First-principles data

## surface reaction H₂O* + I* → HI* + OH* on NiSi(010) (setting b < a < c) with a mixed Ni/Si surface termination
r2SCAN+rVV10//rev-vdW-DF2 results
remark: the same calculation in rev-vdW-DF2 missed its lab check
Ea relative to separately adsorbed reactants: 1.03 eV

## α-cristobalite SiO₂ (101) with silanol number αOH = 4.9 nm⁻² (single silanols), Si atom (in C10H28GeO2SbSi2; bonded to 3 C and Sb; one of 2 alike) of the adsorbed product of the step O-Ge(OEt)3* + Sb(SiMe3)3 → O-Ge(OEt)2(Sb(SiMe3)2)* + SiMe3(OEt) (earlier: Ge(OEt)4 binds at O-H and loses OEt as EtOH), surface coverage 0.61 nm⁻²
PBEsol ΔSCF on r2SCAN+rVV10 geometries results
remark: not checked against measurements; the product may have lower forms; less sure, as electrons probably drifted into a level that the hole pulls down
core-level Si 2p3/2 binding-energy shift (relative to Si bonded to 3 C and Sb in gaseous Sb(SiMe3)3): 0.49 eV